Computed values

GaN in the NaCl (B1) structure containing 12.5% zinc and 4.17% tungsten on the metal sites (zero pressure, one Ga$_{40}$Zn$_{6}$W$_{2}$N$_{48}$ SQS) was studied in r2SCAN+rVV10, where its effective coordination number of gallium equals 5.8, its mean Ga bond length equals 2.104 Å, its effective coordination number of zinc equals 5.8, its mean Zn bond length equals 2.184 Å, its effective coordination number of tungsten equals 5.0 and its mean W bond length equals 1.987 Å.